When HBr on Si(111) terminated by one Cl atom per surface Si atom (non-dissociative adsorption, θ = 0.87 nm⁻²) is calculated with r2SCAN+rVV10, the nearest nonbonded approach of adsorbate H to surface Cl is 2.82 Å and the largest Δr(Br–H) upon adsorption is 0.003 Å.